Simulation summary

hybrid DFT (HSE06) predicts that Ge1 I6 Np1 (space group C2/m) has a computed band gap of 1.42 eV. r2SCAN+rVV10 predicts that Cs3Ho3PuS8 (space group R-3m) (remark: 4f levels left out) has a computed band gap of 0.82 eV. hybrid DFT (HSE06) gives Ba4 Mn1 O12 Pa3 (space group Im-3m) a computed band gap of 0.14 eV. hybrid DFT (HSE06) gives Al1 Au3 Bi2 (space group Pm) a computed band gap of 0.00 eV. hybrid DFT (HSE06) predicts that Cs3 Ho1 Nd2 O6 (space group C2/m) (remark: 4f levels left out) has a computed band gap of 3.94 eV. DFT (r2SCAN) gives Bi2 Cd1 Hf1 O6 (space group R3) a computed band gap of 3.41 eV. hybrid DFT (HSE06) gives Cl1 O4 P1 U1 (space group Cmcm) a computed band gap of 3.11 eV. DFT (r2SCAN) gives Ca2Ti6O11N2 (space group Cm) a computed band gap of 2.41 eV. DFT (r2SCAN) predicts that In1 O6 Ra1 Sb1 Sr1 (space group F-43m) has a computed band gap of 1.69 eV. r2SCAN+rVV10 predicts that Na5 Pa1 Te5 (space group C2/m) has a computed band gap of 1.17 eV. hybrid DFT (HSE06) gives Al2 Cu1 Li3 O6 (space group C2/m) a computed band gap of 3.01 eV. DFT (r2SCAN) predicts that Y2Rh2Zn (space group C2/c) has a computed band gap of 0.00 eV. r2SCAN+rVV10 predicts that At2 Mn1 (space group P-3m1) has a computed band gap of 2.18 eV. hybrid DFT (HSE06) gives Br1 I5 Rb2 V1 (space group Fmm2) a computed band gap of 0.37 eV. hybrid DFT (HSE06) predicts that Cl6 Pd1 Pt1 (space group C2/m) has a computed band gap of 1.72 eV. hybrid DFT (HSE06) predicts that LaY(AsO4)2 (space group I-4) has a computed band gap of 6.12 eV.